We ran ωB97M-V//r2SCAN+rVV10 on CoCp2 adsorbed on β-Si3N4(0001) with 6.0 F and 6.0 NH per nm² (coverage 0.67 per nm², intact) (remark: not checked against measurements) and found that its E_ads (negative for stable adsorption) is -0.59 eV.
When a 6-atom Au cluster on bare Ge(100), with buckled dimers (p(2×2)) (lowest form found, unreacted with the surface) is calculated with DFT-PBEsol (remark: the same calculation in r2SCAN+rVV10 missed its lab check; rests on an intact structure that is metastable against reacting with the surface), the energy per atom relative to the bulk metal is 0.31 eV, the cohesive energy per atom of the adsorbed cluster, including its bonding to the surface, vs. free atoms (positive = bound) is 3.42 eV, the E_4 + E_2 − EN (adsorbed clusters, N the total number of atoms) is 1.07 eV and the E_3 + E_3 − EN (adsorbed clusters, N the total number of atoms) is 1.12 eV.
When near-interfacial V_O defect with one H atom added, a-Al2O3 on a-InGaZnO4 (within non-crystalline InGaZnO4, 1.6 Å from interface no. 2) is calculated with DFT (r2SCAN) (remark: one site in one model; includes a wider rearrangement of the stack; a lower structure may be missing; the passivant doesn't stay bonded at the defect; an unsure charge correction; its depth differs with its charge; not checked against measurements), the passivation energy with respect to molecular H2 for EF at midgap of amorphous InGaZnO4 (exothermic < 0) is -1.42 eV.
We ran PBEsol + defect scattering theory on chlorine replacing aluminum in AuAl (space group P21/m) (the 2e Al site whose nearest neighbor is Au at 2.61 Å, cell with β = 92°) (remark: not checked against measurements) and found that its isotropic average of the dilute-limit defect resistivity per at.% is 31.1 μΩ cm per at.%.
We ran rev-vdW-DF2 on EtNH2 adsorbed on bare Ir(111) (undissociated, 0.98 molecules/nm²) and found that its shortest interfacial N-Ir bond, adsorbate N to substrate Ir is 2.16 angstrom.
When the reaction Si-CH3 + HF → Si-F + CH4 of one molecule with one Si-CH3 bond in Si30C10O55H30 model of organosilicate glass (SiCOH) with a methyl-to-silicon ratio of 1:3 (representative scissile bond of 1.83 Å, attacked Si center bearing 3 O and 1 C, departing C bearing 3 H and 1 Si, angled 110°, 111° and 112° from that bond) is calculated with transition-state theory on r2SCAN+rVV10 (remark: not checked against measurements; the glass is a bond-switching model; may be several orders of magnitude too high; no tunnelling or back reaction), the log10 of the reaction rate constant k in s⁻¹ at 25 °C, starting from the molecular precursor state beside the bond is -17.6 and the lg r at 25 °C (reaction frequency r per bond in s⁻¹, gas uptake equilibrated at 1 bar) is -17.8.
We ran HISS on F-doped amorphous In-Zn-O (one F_O, In:Zn = 5:1) (relative to half a molecule each of F2 and O2, electron chemical potential at the CBM, O site with original nearest neighbours Zn at 1.86, 1.98 Å and In at 2.04 Å) (remark: a learned potential made the glass; not checked against measurements; one site in one model; the ion has left its site, so it's more like an interstitial near a neutral vacancy; includes a lasting rearrangement of the glass) and found that its defect formation energy, q = -1 is -0.48 eV.
We ran r2SCAN+rVV10 on P substitutional at the Se site of freestanding single-layer 1T-ZrSe2 (remark: such values missed their lab check) and found that its (+/-) defect level above the top of the valence band is 0.00 eV, its (+/-) defect level below the bottom of the conduction band is 0.84 eV and its ε(+1/-1) vs. vacuum is -5.99 eV.
When regular hafnium-oxygen bond near the interface of amorphous HfO2 on amorphous SiO2 (2.1 Å into the amorphous HfO2 from interface 1, total charge 0, reaction: among the atoms of Hf-O + NH3, a step that breaks Hf-O, Hf-O, Hf-O, Hf-O, Hf-O, Hf-O, Hf-O and N-H and forms Hf-O, Hf-N, Hf-O and O-H) is calculated with RPBE (remark: one path at one site in one model; a more direct path may be much lower; an end point may not be fully relaxed; more than one step, with one saddle converged; not checked against measurements), the forward energy barrier is 2.55 eV and the Ea,rev is 0.02 eV.
When the reaction Rh(MeCp)(chd)* + O* → Rh(chd)* + cyclo[C(CH3)(O)CHCHCHCH]* on Rh(211) (chd: 1,3-cyclohexadiene) is calculated with harmonic transition-state theory on optB88-vdW//rev-vdW-DF2 (remark: the same calculation in rev-vdW-DF2 missed its lab check on barriers; the barrier may be too low, as DFT didn't follow the whole path; only an estimate, as no saddle converged), the log10 of the forward rate constant in s⁻¹ at 200 °C, per site at unit coverages is 0.3, the log10 of the forward rate constant in s⁻¹ at 300 °C, per site at unit coverages is 2.5, the log10 of the forward rate constant in s⁻¹ at 400 °C, per site at unit coverages is 4.1 and the log10(k_rev/s⁻¹) at 300 °C, per site at unit coverages is -6.2.
When a Zn atom (with a share of the trapped electrons; neighbours O at 1.92, 2.01 and 2.16 Å; nearest metal Ga at 2.39 Å; 2.51 Å from the defect) at interstitial H (charge -1; as a hydroxyl; nearest metals Ga at 2.4 Å, Zn at 2.5 Å, Zn at 2.5 Å, Zn at 2.6 Å and Zn at 3.0 Å) in non-crystalline Ga-Zn oxide of metal composition Ga:Zn = 1:5 is calculated with DFT (r2SCAN) (remark: a learned potential made the glass; it may ionize in a larger cell; metals trap two of the electrons, and in HSE06 such forms are almost never as stable as charge +1; includes a lasting rearrangement of the glass), the change in s-orbital occupation in the atomic sphere relative to the same atom in the defect-free structure is 0.08.
When an In atom (bonded to 5 O; 3.21 Å from the defect) at interstitial H (charge +1; as a hydroxyl; nearest metals Zn at 2.3 Å, Ga at 2.5 Å, In at 2.7 Å, Zn at 2.8 Å and Ga at 3.0 Å) in amorphous In-Ga-Zn oxide (In:Ga:Zn = 1:2:1) is calculated with LAK on r2SCAN geometries (remark: such values missed their lab check, which had only other elements; a learned potential made the glass; includes a lasting rearrangement of the glass; the sign means little, as η is near 1), the ¹¹⁵In NQCC (C_Q) is -173 MHz.
When gaseous SnCl2(NHMe2) (name: dichloro(dimethylamine)tin) is calculated with ωB97M-V//ωB97X-D3(BJ) (remark: not checked against measurements), the VIE is 8.96 eV, the AIE is 8.48 eV, the adiabatic electron affinity EA_ad is 0.75 eV and the negative-ion vertical detachment energy is 2.10 eV.
We ran transition-state theory on optB88-vdW//r2SCAN+rVV10 on bis(ethylcyclopentadienyl)ruthenium adsorbed on a full inhibitor layer of iodoethane (bound by EtI → C2H5* + I*; 2.7 per nm²) on pristine Cu(111) (surface cell area 1.48 nm²) (remark: not checked against measurements; with estimated vibrations) and found that its kB T² d ln k_des/dT for molecular desorption at 250 °C is 0.77 eV, its common logarithm of k_des in s⁻¹ for the molecularly adsorbed species leaving intact at 150 °C is 9.1, its common logarithm of k_des in s⁻¹ for the molecularly adsorbed species leaving intact at 250 °C is 10.9 and its common logarithm of k_des in s⁻¹ for the molecularly adsorbed species leaving intact at 350 °C is 12.0.
We ran DFT (r2SCAN) on W (space group Im-3m) (in shear on (123) along [11-1], other stresses relaxed) and found that its stored elastic energy under 21% shear deformation is 286.4 meV atom⁻¹, its stored elastic energy under 22.5% shear deformation is 318.8 meV atom⁻¹, its stored elastic energy under 24.5% shear deformation is 359.8 meV atom⁻¹ and its stored elastic energy under 28% shear deformation is 425.8 meV atom⁻¹.
When Ca and Si co-doped wurtzite Al0.75Sc0.25N (2.08% and 2.08% of cation sites, respectively) (zero stress, one Al34Sc12SiCaN48 special quasirandom structure (SQS)) is calculated with DFT-PBEsol (remark: the same calculation in r2SCAN+rVV10 missed its lab check), the ε∞ perpendicular to c is 5.24 and the ε∞ (E ∥ c) is 5.50.
When the reaction O-H* + HfCl4 → O-HfCl3* + HCl at a full inhibitor layer of aniline (bound by aniline + OH* → C6H6N* + H2O; 3.9 per nm²), less one molecule per cell, on amorphous Ta2O5 with 4.7 OH per nm² (1.27 nm² cell, gas at 10 Pa) is calculated with transition-state theory on rev-vdW-DF2//r2SCAN+rVV10 (remark: not checked against measurements; one patch of a glass that a learned potential made; the slab has a lower form; with estimated vibrations), the lg(r_net / s⁻¹) per site, competing pathways excluded, T = 150 °C is 0.3, the lg(r_net / s⁻¹) per site, competing pathways excluded, T = 250 °C is 0.1 and the lg(r_net / s⁻¹) per site, competing pathways excluded, T = 350 °C is -0.1.
We ran DFT (LDA) on rutile-structured TiO2 with 1 magnesium substituted for titanium and 1 missing oxygen atom per 8 formula units (lowest-energy configuration found, (110) film under +2% biaxial strain, space group P1) (remark: not checked against measurements; for one orientation of the dopants) and found that its calculated band-gap energy is 2.19 eV.
When the reaction NH3* → NH2* + H* on Ru(0001) precovered with 2.9 tmm per nm² (1.02 nm² cell, tmm: trimethylenemethane) is calculated with rev-vdW-DF2 (remark: not checked against measurements), the reaction energy with each species adsorbed separately is -0.39 eV.
We ran HSE06 on r2SCAN+rVV10 geometries on Zn and Hf co-doped wurtzite AlN (4.17% and 4.17% of cation sites, respectively) (unstressed, one Al44Zn2Hf2N48 SQS, +P to −P along the lowest unconstrained path located, 48 f.u. switched) and found that its calculated band-gap energy (at the transition state) is 4.44 eV.
We ran scalar-relativistic LDA on an isolated pair of neutral W and Pb atoms (lowest electronic state found, relative to the separate atoms) (remark: not checked against measurements) and found that its interaction potential at an internuclear distance of 1 Å is 344.2 eV and its interaction potential at an internuclear distance of 1.1 Å is 219.7 eV.
We ran rev-vdW-DF2 on the band of the skeletal bend at C bonded to Mo and O (mixed with the skeletal bend at Mo bonded to five C and O; skeletal bend at O bonded to C and Hf; the highest in wavenumber of 3 such; 2 modes per cell) at the reacting site after the step Mo(CO)6 → Mo(CO)5* + CO on hydroxylated monoclinic HfO2(-111), with 2.3 terminal OH and 2.3 bridging OH per nm² (1.3 nm² cell) (remark: such values missed their lab check in r2SCAN+rVV10; the product may have lower forms) and found that its intensity-weighted harmonic frequency ΣI_iω_i/ΣI_i is 529 1/cm.
We ran r2SCAN + Landauer transport on L12 Al3Sc Σ5 (210)[001] STGB containing Mn substituted for Sc (solute coverage 0.89 atoms/nm²) (remark: this method missed its lab check on pure metals' clean boundaries; what a magnetic solute adds depends strongly on the functional; may not be converged) and found that its spin-up specific resistance is 3.68 fΩ m² and its specific resistance for spin-down electrons is 3.14 fΩ m².
When [Fe(H2O)6]³⁺(aq) + C2H3N4⁻(aq) ⇌ [Fe(C2H4N4)(OH)(H2O)4]²⁺(aq) + H2O (ligand, in any protonation state: 3-amino-1,2,4-triazole) is calculated with LC-ωPBE-D3(BJ)/SMD//B3LYP-D4 with no outer waters (remark: the same calculation in ωB97M-V/SMD missed its lab check; the method's mean absolute error on like measurements is 8.8 log units), the common logarithm of the equilibrium binding constant at 25 °C is 30.3.